Computed values

crystal & space group & method & result \\
\hline
AgBi2IrO6 & R3 & DFT-r2SCAN & permittivity at 633 nm (ε1) 4.1; permittivity at 633 nm (ε2) 2.8 \\
monoclinic Co$_{2}$SbTe$_{3}$ & #6 & DFT-r2SCAN & states at the Fermi level 0.31 per eV per atom \\